crystal; space group; case; theory; remark; result
ReWMoO9; P2/m; -; revTPSS; doubtful: it includes the strain energy of another functional's geometry; enthalpy of formation -1.69 eV/atom
InS; -; sheet; TPSS; -; conduction band minimum below the vacuum level 4.29 eV
ZnZr2; I4/mmm; -; SevenNet-0 (machine-learned potential); -; wavenumber of the lowest-lying optical phonon at the Brillouin zone centre (negative if imaginary) 123.6 cm^-1
Hf3ZrO8; Amm2; +1% uniaxial strain along [001]; GGA-PBEsol; -; "length of lattice vector a 3.557 angstrom; cell length b 7.112 angstrom; c-axis lattice parameter 10.39 angstrom; D_calc 9.536 g/cc; average nearest-neighbour interatomic distance 2.057 angstrom; shortest Zr–X distance (X in the first shell) 2.067 angstrom"
Sn3S2Se4; P-3m1; P-3m1 order with 17% unlike pairs; r2SCAN+D3(BJ); -; ΔE vs. P3m1 order 0.162 meV per atom
Ga2AlN3; P3m1; -; PET-OMAD-S (machine-learned potential); -; enthalpy of formation -0.90 eV/atom
CdZnS2; P3m1; -; r²SCAN; -; computed VBM–CBM gap 1.87 eV
TiWO4; I-4m2; -; rev-vdW-DF2; -; N(E) within ~0.2 eV of EF 0.313 states/eV per atom